Calculated properties

F diffusion along the Σ5 (001) twist grain boundary in bcc W by RPBE (remark: the same calculation in r2SCAN missed its lab check) -> activation enthalpy of diffusion in the [310] direction, including any defect formation enthalpy 0.78 eV, activation enthalpy of diffusion in the [-130] direction, including any defect formation enthalpy 0.78 eV, change in diffusion activation energy from bulk to boundary (direction of lowest activation energy) -0.36 eV, activation enthalpy of s·δ·Dgb relative to volume diffusion, lowest-energy direction -3.13 eV
monoclinic HfO2 (P21/c, monoclinic), substitutional Mg impurity at the Hf site paired with interstitial Cu (Mg_{Hf}–Cu_{i}), charge -3, atom: Cu with 4 O at 1.94 to 2.49 Å, 1 Mg at 2.53 Å and 3 Hf at 2.56 to 2.75 Å, part of the defect by PBEsol ΔSCF on r2SCAN geometries (remark: such values missed their lab check, which had only other elements) -> Cu 2p core-level binding energy shift relative to substitutional Cu on the Hf site in charge state -3 1.60 eV
H2O(a) → OH(a) + H(a) on the Al-terminated (100) face of NiAl by r2SCAN+rVV10//rev-vdW-DF2 (remark: the same calculation in rev-vdW-DF2 missed its lab check) -> activation energy (Ea) relative to the adsorbed reactant state 0.36 eV, Ea,app (from the gas-phase reactant) -0.65 eV
cubic cobalt silicide (CoSi2) (Fm-3m, cubic), random distribution of Co on the Si sublattice, 2.9 per 100 lattice sites, or 4% of the Si sites, begun with parallel moments by LDA on PBEsol geometries -> electronic density of states at the Fermi energy, N(EF) 0.41 states/(eV atom)
Ta2N (P-3m1), free-standing 0.71 nm thick (10-10) film, 8 atomic layers, both faces Ta-terminated and cut 0.89 Å above the next Ta layer, 300 K, current along [0001] by PBEsol + non-self-consistent spin-orbit coupling on rescaled r2SCAN geometries (remark: not checked against measurements; functionals differ widely on its moments) -> width-normalised ballistic conductance for a chemical potential shift of -0.2 eV 5.64 G₀/nm, width-normalised ballistic conductance for a chemical potential shift of -0.1 eV 6.44 G₀/nm, width-normalised ballistic conductance for a chemical potential shift of +0.1 eV 5.60 G₀/nm, width-normalised ballistic conductance for a chemical potential shift of +0.2 eV 6.20 G₀/nm
amorphous indium-zinc oxide (2:1 In:Zn), O atom (neighbours Zn at 2.02 Å (which has 4 O), In at 2.17 Å (5 O), In at 2.20 Å (5 O), In at 2.43 Å (6 O)), defect-free, quenched sample 4 by HSE06 ΔSCF on r2SCAN geometries (remark: not checked against measurements; a learned potential made the glass) -> O 1s core-level shift (CLS) from the mean O binding energy in the pristine film -0.36 eV
amorphous multicomponent oxide with In, Ga and Zn cations in a mole ratio of 2:1:3, In atom (bonded to 5 O; to 6 O without the defect; 3.04 Å from the defect) at interstitial H (charge -1; as H on metal; nearest metals Zn at 1.7 Å, Zn at 1.7 Å, Zn at 2.5 Å, Zn at 2.7 Å and In at 3.0 Å) by r²SCAN (remark: such values missed their lab check, which had only other elements; a learned potential made the glass; usually not the lowest form at this charge; includes a lasting rearrangement of the glass) -> C_Q(¹¹⁵In) -291 MHz, asymmetry parameter of the nuclear quadrupole interaction 0.81
cubic magnesium zinc selenide (MgZn7Se8) (F-43m, cubic), substitutional P impurity at the Mg site (PMg), an ordered alloy by DD-RSH-CAM -> full width at half maximum of the emission band at 300 K for hole capture at charge 0 0.51 eV
amorphous indium-zinc oxide (1:5 In:Zn), Zn atom (bonded to 4 O; 3.08 Å from the defect) at interstitial H (charge -1; as a hydroxyl; nearest metals Zn at 2.4 Å, Zn at 2.6 Å, Zn at 2.7 Å, Zn at 2.9 Å and Zn at 3.0 Å) by r²SCAN (remark: not checked against measurements; a learned potential made the glass; it may ionize in a larger cell; metals trap two of the electrons, and in HSE06 such forms are almost never as stable as charge +1; without the cell's charged background, about 0.2 eV higher per unit of positive charge; with the core hole its sign may differ) -> initial-state Zn 1s core-level binding energy shift relative to the Zn average in the defect-free film -0.01 eV, Zn 1s binding energy shift without final-state effects, relative to the same atom in the absence of the defect 0.01 eV
amorphous multicomponent oxide with In, Ga and Zn cations in a mole ratio of 2:1:1, In atom (bonded to 6 O; to 5 O without the defect; 3.57 Å from the defect) at an O vacancy with one H 2.6 Å away (charge -1; as H on metal; the missing O was bonded to 2 In and 2 Zn; the metals nearest to the vacant site are Zn at 1.6 Å, In at 1.9 Å, In at 2.1 Å, Zn at 2.5 Å and Zn at 3.5 Å) by r²SCAN (remark: not checked against measurements; a learned potential made the glass; metals trap two of the electrons, and in HSE06 such forms are almost never as stable as charge +1; without the cell's charged background, about 0.2 eV higher per unit of positive charge; with the core hole its sign may differ) -> initial-state In 1s core-level binding energy shift relative to the In average in the defect-free film -0.05 eV, In 1s binding energy shift without final-state effects, relative to the same atom in the absence of the defect -0.48 eV
zinc-blende AsGa (F-43m, cubic), Ga antisite on the As site paired with a substitutional S impurity at the As site (GaAs–SAs), charge -1, atom: Ga with 4 Ga at 2.35 to 2.37 Å, part of the defect by PBEsol ΔSCF on r2SCAN geometries (remark: such values missed their lab check, which had only other elements; one k-point can split like atoms by about 0.3 eV) -> Ga 2p core-level shift relative to the perfect crystal -1.72 eV
(101) surface of α-cristobalite SiO2 with 4.9 Q³ silanols/nm², band of the Si-O stretch of O bonded to Al and Si (mixed with the Al-O stretch of O bonded to Al and Si; one mode per cell) at the reacting site after the step O-SiMe3* + AlCl3 → O-AlCl2* + SiMe3Cl (earlier: SiMe3(NMe2) binds at O-H and loses NMe2 as HNMe2), 1.6 nm² cell by GGA-PBEsol (remark: not checked against measurements; the product may have lower forms) -> infrared intensity per cell for polarization perpendicular to the surface 210 km/mol
bixbyite O3Y2, substitutional Ge impurity at the Y site paired with a substitutional Si impurity at the Y site (GeY–SiY), charge -2, on the Y site with 6 O at 2.25 to 2.33 Å, atom: Si with 3 O at 1.65 to 1.70 Å and 1 Ge at 2.58 Å, part of the defect by HSE06 ΔSCF on r2SCAN geometries (remark: such values missed their lab check; the frozen core may make Si's shifts 10 to 20% too large) -> Si 2p core-level binding energy shift relative to substitutional Si on the Y site in charge state +1 -1.85 eV
free-standing (101) slab of polar orthorhombic (Pca21) Hf0.5Zr0.5O2 with 12 cation layers, polar axis c, Hf and Zr in alternate planes, with 1 × (F⁻ added on the positive face and O replaced by F on the negative face) per 37 Å² cell by r2SCAN on r2SCAN+rVV10 geometries (remark: not checked against measurements; the bare film is only metastable) -> energy change relative to the clean slab per surface charge pair added, with HF uptake and H2O release (negative if favourable) -4.667 eV
Co (P63/mmc), interstitial F, ferromagnetic, under 1 bar of F2, if no compound forms by RPBE (remark: not checked against measurements) -> log10 of the fluorine solubility (atoms per host atom) at 100 °C -26.8, log10 of the fluorine solubility (atoms per host atom) at 400 °C -16.7, log10 of the fluorine solubility (atoms per host atom) at 800 °C -12.0
boundary diffusion of Mg in fcc Al along the Σ11 (113)[1-10] symmetric tilt boundary by r²SCAN (remark: this method missed its lab check) -> segregation energy relative to the most stable site in bulk Al (negative = favourable) -0.14 eV
overlayer of O adatoms on the Al/Cu-terminated θ-phase CuAl2(101) surface, 1.41 nm² cell by optB88-vdW//rev-vdW-DF2 (remark: not checked against measurements; lies above a mixture of thinner and denser layers in rev-vdW-DF2) -> E_f per adsorbate at 2.1 nm⁻² (average, referenced to O2(g)) -4.33 eV, E_f per adsorbate at 4.3 nm⁻² (average, referenced to O2(g)) -4.28 eV
adlayer of IrCp on Ir(100), 1.19 nm² cell by optB88-vdW//rev-vdW-DF2 (remark: not checked against measurements; a forced packing, past saturation) -> ΔEf per adsorbate at 5.0 nm^-2 vs. Ir(s), CH4(g), H2(g), mean 5.61 eV
V_Ge near the interface of HfO2/SiO2 on Si0.75Ge0.25(001) strained to Si, 7.3 Å into the Si0.75Ge0.25 from interface 4, the lower (001) face of Si0.75Ge0.25 against SiO2, at a site bonded to 1 Ge + 3 Si by HSE (remark: one site in one model; one charge is only metastable; a nearby site is lower; a lower state of another sort isn't counted; the defect moves or rebonds away from this site; not converged with the cell's size; this method missed its lab check; includes rebonding) -> defect transition level above the valence band of Si0.75Ge0.25 for charge +1 → 0, without lattice relaxation after the transition 0.33 eV, lattice relaxation energy following the vertical +1 → 0 transition 0.37 eV, defect transition level above the valence band of Si0.75Ge0.25 for charge 0 → +1, without lattice relaxation after the transition -0.23 eV, lattice relaxation energy following the vertical 0 → +1 transition 0.19 eV, mass-weighted distortion ΔQ (+1/0) 10.1 amu^½ Å
bond-breaking step RhF6* → RhF5* + fluorine adatom on rhodium (111) with a preadsorbed C2H5 density of 5.0 nm⁻², 1.01 nm² cell by RPBE//rev-vdW-DF2 -> activation energy (Ea) relative to the adsorbed reactant state 0.79 eV
bare rutile SnO2(110), Mo atom (in F5Mo; bonded to 5 F, and to O of the surface) of reacted MoF6 (split into F5Mo (on O and Sn) and F (on Sn)), coverage 0.78 per nm² by r2SCAN ΔSCF on r2SCAN+rVV10 geometries (remark: not checked against measurements; other products may be lower; less sure for a transition metal in a compound) -> Mo 3d5/2 binding-energy shift excluding final-state relaxation, relative to Mo coordinated to 6 F in gaseous MoF6 -0.11 eV
zinc-blende GeSi, substitutional Mn impurity at the Si site (MnSi), an ordered alloy, charge -2, spin 5/2, about Td symmetry, nucleus: Mn with 4 Ge at 2.46 Å, part of the defect and with the most spin by r2SCAN on HSE06 geometries (remark: not checked against measurements; a mean over unlike nuclei or directions) -> ⁵⁵Mn quadrupole coupling constant CQ 0.00 MHz
single hydrogen adatom on a bare RuAl(110) surface by r2SCAN+rVV10 (remark: not checked against measurements; the program warned about an electronic state; the slab's magnetism may be an artefact) -> adatom binding energy relative to the free atom (negative = bound) -3.112 eV
bond-breaking step HCHO* → HCO* + hydrogen adatom on molybdenum (110) with a preadsorbed N(CH3)2 density of 4.5 nm⁻², 1.12 nm² cell by harmonic transition-state theory on RPBE//rev-vdW-DF2 (remark: the layer rearranges into a higher form than its reference, and a lower one may exist) -> 200 °C forward rate constant, log10(k/s⁻¹) 8.2, 300 °C forward rate constant, log10(k/s⁻¹) 9.0, 400 °C forward rate constant, log10(k/s⁻¹) 9.6, log10 of the reverse rate constant in s⁻¹ at 300 °C, per site at unit coverages 4.3
β-Si3N4(0001) with 6.0 NH2 and 6.0 NH per nm², band of the antisymmetric N-H stretch of weakly hydrogen-bonded NH2 bonded to Si (one mode per cell) at the reacting site before the step N-H* + SiCl4 → N-SiCl3* + HCl, 1.5 nm² cell by GGA-PBEsol (remark: not checked against measurements; rough, from few k-points) -> IR intensity per cell summed over both in-plane directions 36 km/mol
hydrolytic cleavage of the Si–O bond in aqueous Si(OH)3-OH, 6 further explicit waters, in pure water, an alternative to the lowest path found, associative path by ωB97M-V/SMD//B3LYP-D4 (remark: this method missed its lab check) -> Gibbs energy of activation at 25 °C taken as the largest increase from the reactants or any preceding minimum 83.6 kJ mol⁻¹
gaseous GeH2Br, name: bromogermyl radical by binary-encounter-Bethe (BEB) theory on G0W0 levels//ωB97X-D3(BJ) (remark: this method missed its lab check) -> maximum total electron-impact ionization cross section 9.08 Å²
H-decorated N vacancy near the interface of Al0.25Ga0.75N grown pseudomorphically on GaN(0001), 1.6 Å into the Al0.25Ga0.75N from interface 2, the N face, (000-1), of GaN against Al0.25Ga0.75N by TASK (remark: one site in one model; a metastable level in HSE06; the passivant doesn't stay bonded at the defect; the same calculation in HSE06 missed its lab check) -> +2/+1 trap level above the GaN valence band edge 2.10 eV
monoclinic ZrO2 (P21/c), C on O's site next to Ge on Zr's site, charge -1, spin 1/2, on the O site with 4 Zr at a mean 2.21 Å, about C1 symmetry, nucleus: C with 1 Ge at 1.91 Å and 3 Zr at 2.32 to 2.50 Å, part of the defect and with the most spin by PBEsol on HSE06 geometries (remark: this charge is never the stable one) -> carbon-13 contact hyperfine coupling 45.5 MHz, ¹³C anisotropic hyperfine parameter b (A∥ = a + 2b) 55.8 MHz, ∫(ρ↑ − ρ↓) dV over the atom's Voronoi cell 0.672 electrons
one Br atom on free-standing graphene with a six-atom hole (one ring) whose 6 rim atoms each carry one H by HSE06-D3(BJ) on r2SCAN+rVV10 geometries (remark: r2SCAN+rVV10 missed the one such barrier measured; partly strain, at r2SCAN+rVV10's lattice constant) -> ΔE from the free atom to the saddle point for through-sheet diffusion 1.38 eV, permeation transition-state energy relative to ½ Br2 2.53 eV, penetration TS energy referenced to an adatom on the defect-free sheet 1.96 eV
reaction Ni(tmeda)(CH3)Cl* → Ni(tmeda)Cl* + CH3* on Al-terminated Ni2Al3(10-11), tmeda: tetramethylethylenediamine by rev-vdW-DF2 -> dTS(Ni-C), breaking bond 3.40 angstrom, magnitude of the TS imaginary frequency with the slab atoms held fixed 145 1/cm, q_ads(TS), net Bader charge -2.93 e, zero-point vibrational energy correction to the forward reaction barrier -0.04 eV
Si-doped InN (P63mc, 1.39% of In sites substituted, 4.5×10²⁰ cm⁻³), periodic array of neutral dopants, at the undoped r2SCAN lattice, no spin-orbit coupling by TASK on r2SCAN geometries (remark: not checked against measurements) -> rigid-band EF − E_CBM of the pure host at equal electron concentration 1.173 eV, rigid-band DOS at EF of the host at the same n-type carrier concentration 9.7e+20 per eV per cm³